Relaxed structures from a DFT study of the As vacancy at the As core of the Frank partial of vacancy type in GaAs (F-43m)

They can include metastable forms and reference structures, such as a clean host or a free molecule. Learned potentials proposed many of the starting structures, and made any amorphous part.

The defect in the dipole's cell (As307Ga308, charge -1), relaxed in r2SCAN:
615
Lattice="21.3215 -21.2769 -1.8854 20.0624 21.2769 1.9412 0 0 16.0337" pbc="T T T"
Ga 10.288 -3.637 -0.073
As 26.284 -8.58 0.05
As 12.457 -7.959 0.043
Ga 28.535 -7.62 0.035
Ga 14.817 -7.378 0.037
Ga 7.863 -6.611 0.042
As 21.716 -5.308 0.045
As 28.513 -5.21 0.036
As 14.861 -4.943 0.012
Ga 24.016 -4.54 0.047
Ga 17.209 -4.34 0.024
As 7.911 -4.144 0.037
Ga 3.341 -2.953 0.03
As 24.119 -2.105 0.04
As 17.295 -1.921 0.018
Ga 29.559 -1.702 0.039
Ga 19.599 -1.176 0.034
Ga 26.383 -1.222 0.034
As 3.452 -0.469 0.027
As 19.091 -18.345 0.094
Ga 21.477 -17.582 0.101
As 21.566 -15.117 0.08
Ga 23.923 -14.338 0.081
Ga 16.937 -14.097 0.077
As 23.957 -11.873 0.064
As 16.994 -11.632 0.064
Ga 26.277 -11.039 0.061
Ga 19.341 -10.949 0.064
Ga 12.434 -10.404 0.056
As 19.38 -8.5 0.051
Ga 21.701 -7.754 0.054
As 33.072 -7.509 0.071
Ga 35.265 -6.294 0.08
Ga 30.561 -3.893 0.052
As 35.276 -3.758 0.069
Ga 37.63 -2.863 0.069
As 37.698 -0.364 0.059
As 13.76 -1.535 1.896
As 8.977 -7.528 2.046
Ga 11.345 -6.968 2.013
As 25.157 -5.314 2.048
As 18.301 -5.184 2.043
As 11.36 -4.514 1.983
Ga 20.615 -4.454 2.049
Ga 27.418 -4.388 2.041
Ga 13.725 -3.992 1.97
As 4.507 -3.809 2.029
Ga 6.893 -3.085 2.037
As 20.703 -2.016 2.044
As 27.744 -1.957 2.04
Ga 23.011 -1.246 2.046
Ga 16.149 -1.108 2.007
As 7.084 -0.561 2.038
As 34.062 -0.312 2.049
Ga 4.751 0.333 1.999
Ga 31.879 0.996 2.036
As 23.009 1.182 2.044
As 16.201 1.298 1.994
Ga 25.316 1.962 2.038
Ga 18.502 2.105 2.032
As 4.913 2.829 2.014
As 32.152 3.483 2.025
Ga 34.536 4.036 2.027
As 25.31 4.369 2.03
As 18.552 4.53 2.048
Ga 27.652 4.944 2.025
Ga 20.842 5.308 2.035
As 7.298 6.183 1.984
As 34.642 6.524 2.013
Ga 9.489 7.41 1.979
As 27.722 7.377 2.01
As 13.988 7.495 2.017
As 20.841 7.746 2.008
Ga 30.1 7.884 2.01
Ga 16.233 8.502 2.003
Ga 23.156 8.492 2.007
As 9.554 9.913 1.958
As 30.122 10.34 1.997
As 23.183 10.933 1.993
As 16.269 10.962 1.987
Ga 11.679 11.263 1.976
Ga 25.523 11.623 1.992
Ga 18.576 11.835 1.987
As 25.56 14.067 1.979
As 18.618 14.297 1.973
Ga 20.96 15.096 1.976
As 21.03 17.557 1.964
As 22.659 -18.405 2.112
Ga 17.928 -17.492 2.098
As 25.092 -15.141 2.094
As 18.051 -15.011 2.082
Ga 20.413 -14.279 2.085
Ga 27.431 -14.28 2.097
As 20.473 -11.815 2.069
As 27.459 -11.779 2.075
As 13.541 -11.319 2.065
Ga 22.81 -11.046 2.07
Ga 15.893 -10.705 2.064
Ga 29.683 -10.635 2.057
As 22.842 -8.587 2.057
As 15.922 -8.252 2.053
As 29.756 -8.17 2.054
Ga 25.151 -7.765 2.057
Ga 18.271 -7.621 2.051
Ga 31.892 -6.809 2.067
As 31.891 -4.294 2.058
Ga 34.052 -2.95 2.063
Ga 38.945 0.449 2.059
Ga 7.31 3.63 2.066
Ga 13.883 5.056 2.062
As 12.044 3.49 2.288
As 10.361 -1.003 3.198
As 12.443 -7.899 4.028
Ga 14.799 -7.313 4.037
Ga 7.895 -6.547 4.048
As 21.721 -5.31 4.05
As 14.814 -4.859 4.017
Ga 17.18 -4.326 4.039
As 7.957 -4.062 4.042
Ga 10.313 -3.4 3.957
Ga 3.361 -2.938 4.032
As 17.26 -1.905 4.023
Ga 29.562 -1.701 4.029
Ga 19.574 -1.163 4.037
Ga 12.591 -0.994 4.008
As 3.502 -0.457 4.014
Ga 1.162 0.396 4.01
As 30.54 0.503 4.045
Ga 35.356 0.512 4.044
As 26.416 1.153 4.049
Ga 21.868 2.028 4.035
As 35.608 3.047 4.036
Ga 3.726 3.658 4.015
As 28.74 4.131 4.047
As 21.929 4.461 4.044
Ga 31.126 4.494 4.041
Ga 24.234 5.207 4.05
As 10.665 6.771 4.004
As 31.207 6.954 4.019
Ga 33.571 7.497 4.02
As 24.274 7.638 4.011
As 17.421 7.778 4.013
Ga 12.772 8.123 4.013
Ga 26.613 8.301 3.994
Ga 19.723 8.588 4.011
As 12.859 10.603 3.988
As 26.645 10.735 3.99
As 19.741 11.034 3.994
Ga 29.018 11.289 3.997
Ga 15.085 11.715 3.988
Ga 22.07 11.809 3.994
As 15.132 14.209 3.972
As 22.12 14.264 3.981
Ga 24.476 14.997 3.983
Ga 17.448 15.109 3.974
As 17.493 17.583 3.961
Ga 19.864 18.395 3.966
As 19.961 20.874 3.958
As 19.093 -18.346 4.108
Ga 21.48 -17.585 4.117
As 21.564 -15.121 4.095
Ga 23.919 -14.34 4.1
Ga 16.937 -14.102 4.082
As 23.954 -11.874 4.08
As 16.996 -11.635 4.064
Ga 26.268 -11.034 4.081
Ga 19.343 -10.95 4.069
Ga 12.435 -10.355 4.054
As 26.282 -8.575 4.067
As 19.382 -8.499 4.055
Ga 21.705 -7.757 4.06
Ga 28.52 -7.59 4.059
As 33.069 -7.477 4.079
Ga 35.267 -6.278 4.082
As 28.505 -5.189 4.053
Ga 24.022 -4.544 4.053
Ga 30.563 -3.89 4.061
As 35.276 -3.747 4.067
Ga 37.632 -2.858 4.075
As 24.122 -2.109 4.05
Ga 26.388 -1.23 4.052
As 37.702 -0.36 4.061
Ga 8.397 0.243 4.088
As 19.562 1.269 4.059
Ga 15.457 2.231 4.063
As 8.555 2.861 4.07
As 15.141 4.557 4.095
Ga 17.44 5.352 4.054
Ga 10.786 4.243 4.212
Ga 28.627 1.84 4.801
Ga 9.453 7.516 5.941
As 15.915 -8.255 6.029
As 8.98 -7.517 6.048
Ga 11.344 -6.932 6.017
As 18.293 -5.189 6.04
As 11.339 -4.478 5.994
Ga 20.607 -4.461 6.046
Ga 13.697 -3.955 6.029
As 4.517 -3.802 6.033
Ga 6.9 -3.06 6.05
As 20.68 -2.025 6.043
Ga 22.992 -1.255 6.048
Ga 16.143 -1.077 6.017
Ga 4.756 0.345 6.017
Ga 31.939 0.877 6.046
As 22.956 1.173 6.036
Ga 25.236 1.922 6.036
As 4.926 2.842 6.024
As 32.151 3.421 6.033
Ga 7.328 3.668 6.047
Ga 34.523 4.027 6.038
As 25.354 4.352 6.033
Ga 27.681 5.08 6.029
Ga 20.822 5.307 6.047
As 7.296 6.22 5.994
As 34.641 6.518 6.025
As 13.988 7.495 6.013
As 27.712 7.479 6.016
As 20.859 7.748 6.011
Ga 30.107 7.912 6.016
Ga 16.233 8.503 6.016
Ga 23.173 8.506 6.012
As 9.527 9.999 5.961
As 30.132 10.367 6.003
As 23.199 10.95 5.998
As 16.272 10.965 5.994
Ga 11.669 11.306 5.975
Ga 25.546 11.634 5.998
Ga 18.58 11.84 5.995
As 25.592 14.092 5.985
As 18.623 14.303 5.98
Ga 20.968 15.104 5.982
As 21.045 17.565 5.969
As 22.672 -18.406 6.128
Ga 17.925 -17.492 6.107
As 25.099 -15.143 6.113
As 18.049 -15.012 6.089
Ga 20.408 -14.278 6.094
Ga 27.441 -14.285 6.115
As 20.472 -11.814 6.076
As 27.459 -11.778 6.095
As 13.532 -11.296 6.065
Ga 22.807 -11.043 6.082
Ga 15.89 -10.705 6.056
Ga 29.667 -10.604 6.071
As 22.842 -8.585 6.066
As 29.75 -8.144 6.074
Ga 25.151 -7.761 6.071
Ga 18.264 -7.624 6.052
Ga 31.888 -6.791 6.08
As 25.16 -5.31 6.06
Ga 27.421 -4.386 6.065
As 31.89 -4.277 6.073
Ga 34.068 -2.959 6.073
As 27.766 -1.956 6.055
As 13.753 -1.48 6.103
As 7.07 -0.538 6.072
As 34.125 -0.34 6.058
Ga 38.952 0.449 6.067
Ga 18.455 2.114 6.082
As 18.522 4.538 6.074
Ga 13.865 5.054 6.132
As 16.118 1.33 6.176
As 11.998 3.508 6.207
As 10.357 -1.118 7.348
Ga 28.626 1.843 7.272
As 10.659 6.873 7.926
As 12.427 -7.888 8.041
Ga 14.801 -7.366 8.026
Ga 7.872 -6.581 8.05
As 21.719 -5.31 8.05
As 14.833 -4.932 7.998
Ga 17.185 -4.334 8.042
As 7.93 -4.118 8.04
Ga 10.275 -3.446 8.005
Ga 3.369 -2.939 8.037
As 24.126 -2.108 8.047
As 17.24 -1.916 8.038
Ga 19.56 -1.181 8.047
Ga 26.39 -1.223 8.045
As 3.519 -0.457 8.037
Ga 1.173 0.395 8.029
As 30.536 0.506 8.044
As 26.417 1.158 8.029
As 19.612 1.251 8.047
Ga 21.903 2.026 8.05
As 35.607 3.044 8.043
Ga 3.747 3.654 8.027
As 28.741 4.137 8.014
As 21.941 4.46 8.041
Ga 31.127 4.497 8.021
Ga 24.242 5.211 8.018
As 31.207 6.958 8.018
Ga 33.567 7.513 8.02
As 24.275 7.642 8.021
As 17.449 7.779 8.009
Ga 12.792 8.18 7.992
Ga 26.615 8.306 8.036
Ga 19.741 8.593 8.01
As 12.863 10.645 7.98
As 26.646 10.741 8.012
As 19.752 11.04 7.997
Ga 29.018 11.3 8.003
Ga 15.096 11.74 7.989
Ga 22.078 11.815 7.999
As 15.136 14.23 7.976
As 22.127 14.27 7.985
Ga 24.482 15.006 7.984
Ga 17.456 15.121 7.98
As 17.5 17.594 7.967
Ga 19.875 18.402 7.971
As 19.983 20.879 7.963
As 19.09 -18.346 8.115
Ga 21.476 -17.584 8.122
As 21.562 -15.119 8.104
Ga 23.916 -14.337 8.109
Ga 16.936 -14.097 8.086
As 23.952 -11.872 8.092
As 16.994 -11.632 8.062
Ga 26.267 -11.03 8.095
Ga 19.341 -10.95 8.074
Ga 12.42 -10.351 8.063
As 26.281 -8.572 8.083
As 19.381 -8.501 8.055
Ga 21.702 -7.755 8.064
Ga 28.526 -7.6 8.092
As 33.068 -7.475 8.088
Ga 35.269 -6.278 8.095
As 28.508 -5.196 8.079
Ga 24.019 -4.542 8.059
Ga 30.562 -3.89 8.083
As 35.277 -3.747 8.085
Ga 37.634 -2.859 8.084
Ga 29.562 -1.699 8.066
As 37.702 -0.361 8.073
Ga 8.439 0.2 8.086
Ga 35.355 0.51 8.071
As 8.576 2.853 8.059
Ga 10.72 4.34 8.117
As 15.126 4.513 8.137
Ga 17.396 5.351 8.085
Ga 12.538 -0.603 8.18
Ga 14.953 2.123 8.245
As 12.613 1.751 8.894
Ga 9.463 7.547 9.903
As 15.923 -8.275 10.033
As 18.307 -5.198 10.038
As 11.324 -4.488 10.04
Ga 13.726 -4.131 10.024
As 4.495 -3.825 10.049
Ga 6.883 -3.143 10.042
As 20.711 -2.025 10.035
As 13.754 -1.739 10.009
Ga 23.016 -1.248 10.048
As 23.035 1.18 10.044
Ga 25.333 1.964 10.046
As 4.96 2.824 10.043
As 32.151 3.484 10.041
Ga 7.377 3.622 10.046
Ga 34.534 4.036 10.043
As 25.318 4.372 10.039
Ga 27.659 4.95 10.038
Ga 20.847 5.313 10.044
As 7.332 6.196 10.009
As 34.641 6.525 10.025
As 27.725 7.384 10.024
As 14.079 7.641 9.986
As 20.849 7.751 10.024
Ga 30.103 7.893 10.023
Ga 23.163 8.499 10.023
Ga 16.324 8.572 10.008
As 9.522 10.012 9.964
As 30.12 10.352 10.007
As 23.19 10.941 10.007
As 16.302 11.015 9.995
Ga 11.676 11.309 9.977
Ga 25.53 11.636 10.007
Ga 18.607 11.865 9.999
As 25.57 14.082 9.992
As 18.636 14.321 9.986
Ga 20.979 15.113 9.988
As 21.052 17.571 9.977
As 22.665 -18.408 10.13
Ga 17.921 -17.491 10.114
As 25.102 -15.147 10.113
As 18.044 -15.009 10.096
Ga 20.404 -14.277 10.102
Ga 27.447 -14.291 10.106
As 20.466 -11.813 10.084
As 27.461 -11.789 10.102
As 13.535 -11.314 10.059
Ga 22.801 -11.041 10.09
Ga 15.893 -10.719 10.062
Ga 29.694 -10.666 10.115
As 22.835 -8.582 10.074
As 29.763 -8.192 10.101
Ga 25.143 -7.758 10.081
Ga 18.269 -7.632 10.055
As 8.958 -7.543 10.057
Ga 11.314 -6.951 10.052
Ga 31.893 -6.816 10.101
As 25.153 -5.307 10.069
Ga 20.619 -4.461 10.051
Ga 27.412 -4.379 10.077
As 31.892 -4.299 10.087
Ga 34.052 -2.952 10.084
As 27.742 -1.949 10.067
Ga 16.113 -1.104 10.055
As 7.102 -0.634 10.058
As 34.059 -0.314 10.065
Ga 4.778 0.321 10.054
Ga 38.949 0.448 10.071
Ga 31.877 0.998 10.053
As 16.302 1.288 10.062
Ga 18.557 2.098 10.058
As 18.562 4.524 10.054
Ga 13.982 5.247 10.159
As 11.565 4.733 10.578
As 12.806 1.45 11.362
As 10.832 6.83 11.785
As 12.451 -7.945 12.028
Ga 14.824 -7.412 12.048
As 14.873 -4.995 12.014
Ga 17.211 -4.356 12.046
Ga 3.343 -2.956 12.046
As 17.307 -1.941 12.016
Ga 19.607 -1.183 12.036
Ga 12.696 -0.863 12.035
As 3.467 -0.473 12.026
Ga 1.139 0.395 12.024
Ga 21.919 2.025 12.043
Ga 15.106 2.093 11.991
Ga 3.741 3.65 12.026
As 21.946 4.459 12.047
As 31.203 6.953 12.033
Ga 33.566 7.5 12.025
As 24.273 7.637 12.028
As 17.433 7.772 12.03
Ga 12.876 8.237 11.975
Ga 26.611 8.298 12.01
Ga 19.729 8.587 12.032
As 12.882 10.676 11.988
As 26.638 10.73 12.005
As 19.743 11.034 12.01
Ga 29.011 11.278 12.011
Ga 15.118 11.749 12
Ga 22.07 11.805 12.01
As 15.143 14.231 11.986
As 22.115 14.259 11.997
Ga 24.469 14.983 11.999
Ga 17.46 15.121 11.989
As 17.5 17.591 11.976
Ga 19.872 18.398 11.977
As 19.969 20.875 11.962
As 19.087 -18.346 12.121
Ga 21.474 -17.584 12.128
As 21.561 -15.119 12.109
Ga 23.917 -14.338 12.111
Ga 16.932 -14.101 12.097
As 23.949 -11.873 12.096
As 16.989 -11.635 12.078
Ga 19.336 -10.951 12.085
Ga 26.265 -11.035 12.099
Ga 12.432 -10.389 12.06
As 26.277 -8.576 12.086
As 19.377 -8.502 12.067
Ga 21.698 -7.755 12.075
Ga 28.522 -7.604 12.094
As 33.075 -7.51 12.101
Ga 7.856 -6.622 12.065
Ga 35.269 -6.291 12.104
As 21.716 -5.309 12.063
As 28.505 -5.199 12.082
Ga 24.014 -4.539 12.071
As 7.897 -4.155 12.065
Ga 30.56 -3.894 12.088
As 35.277 -3.756 12.085
Ga 10.275 -3.654 12.137
Ga 37.632 -2.862 12.091
As 24.118 -2.105 12.062
Ga 29.56 -1.703 12.053
Ga 26.381 -1.222 12.068
As 37.698 -0.363 12.072
As 30.538 0.501 12.063
Ga 35.352 0.509 12.058
As 19.64 1.248 12.053
As 26.41 1.159 12.071
As 8.548 2.59 12.078
As 35.604 3.045 12.051
As 28.738 4.128 12.063
As 15.203 4.481 12.087
Ga 31.123 4.493 12.057
Ga 24.244 5.208 12.06
Ga 17.46 5.342 12.058
Ga 8.216 0.084 12.154
Ga 11.041 2.96 12.178
As 10.342 -1.241 12.781
Ga 28.623 1.837 12.823
As 13.929 -1.721 13.944
As 9.608 9.803 13.936
As 11.412 -4.677 14.045
Ga 13.772 -4.126 14.008
Ga 16.249 -1.084 14.019
Ga 4.653 0.331 14.047
As 16.212 1.318 14.023
Ga 18.502 2.095 14.032
As 4.941 2.815 14.029
Ga 27.677 5.074 14.047
As 7.327 6.129 13.974
As 34.637 6.517 14.034
Ga 9.57 7.235 13.965
As 13.971 7.481 14.012
As 27.706 7.471 14.033
As 20.852 7.741 14.035
Ga 30.101 7.901 14.033
Ga 16.231 8.49 14.029
Ga 23.164 8.493 14.032
As 30.125 10.351 14.018
As 23.183 10.932 14.017
As 16.268 10.955 14.009
Ga 11.684 11.258 14.003
Ga 25.527 11.601 14.017
Ga 18.577 11.832 14.011
As 25.557 14.05 14.006
As 18.617 14.296 13.997
Ga 20.96 15.094 13.998
As 21.031 17.556 13.987
As 22.664 -18.407 14.133
Ga 17.922 -17.489 14.122
As 25.11 -15.146 14.11
As 18.045 -15.008 14.106
Ga 20.405 -14.276 14.109
Ga 27.466 -14.308 14.109
As 20.466 -11.812 14.094
As 27.474 -11.805 14.088
As 13.535 -11.318 14.077
Ga 22.801 -11.041 14.097
Ga 15.894 -10.725 14.086
Ga 29.731 -10.73 14.064
As 22.834 -8.582 14.083
As 15.926 -8.281 14.069
As 29.779 -8.237 14.069
Ga 25.143 -7.758 14.086
As 8.964 -7.561 14.071
Ga 18.271 -7.636 14.073
Ga 11.354 -7.096 14.055
Ga 31.893 -6.825 14.098
As 25.152 -5.307 14.077
As 18.308 -5.203 14.059
Ga 20.617 -4.463 14.068
Ga 27.412 -4.379 14.079
As 31.896 -4.303 14.088
As 4.464 -3.843 14.057
Ga 6.839 -3.165 14.076
Ga 34.069 -2.97 14.091
As 20.697 -2.029 14.058
As 27.754 -1.95 14.072
Ga 23.001 -1.253 14.066
As 6.917 -0.641 14.106
As 34.123 -0.345 14.074
Ga 38.936 0.447 14.081
Ga 31.938 0.876 14.063
As 22.959 1.174 14.068
Ga 25.236 1.924 14.065
As 32.148 3.42 14.05
Ga 7.375 3.582 14.068
Ga 34.519 4.027 14.051
As 25.35 4.352 14.052
As 18.562 4.522 14.062
Ga 14.013 5.034 14.115
Ga 20.846 5.301 14.051
As 12.052 3.472 14.357
As 10.36 -1.225 15.325
Ga 28.624 1.84 15.296
Ga 12.739 -0.683 15.756
Ga 8.295 0.196 16.014
Ga 1.129 0.395 16.045
As 12.72 1.713 15.984
Ga 15.086 2.125 16.015
Ga 3.742 3.654 16.028
As 28.737 4.135 16.035
Ga 31.124 4.493 16.04
Ga 24.237 5.202 16.04
As 10.717 6.683 16.036
As 31.205 6.952 16.036
Ga 33.568 7.498 16.035
As 24.267 7.631 16.04
As 17.428 7.778 16.036
Ga 12.8 8.104 16.036
Ga 19.724 8.589 16.032
As 12.863 10.587 16.009
As 26.633 10.719 16.032
As 19.738 11.032 16.019
Ga 29.005 11.264 16.025
Ga 15.088 11.713 16.011
Ga 22.064 11.799 16.02
As 15.132 14.208 15.997
As 22.103 14.25 16.006
Ga 24.455 14.969 16.005
Ga 17.448 15.108 15.999
As 17.491 17.583 15.986
Ga 19.862 18.394 15.989
As 19.959 20.874 15.975
As 30.537 0.503 16.061
Ga 35.353 0.509 16.087
As 26.412 1.159 16.057
As 19.588 1.256 16.059
Ga 21.884 2.024 16.078
As 8.538 2.796 16.107
As 35.605 3.045 16.058
As 15.225 4.509 16.13
As 21.936 4.457 16.062
Ga 17.466 5.357 16.068
Ga 26.606 8.288 16.055
Ga 10.748 4.151 16.339
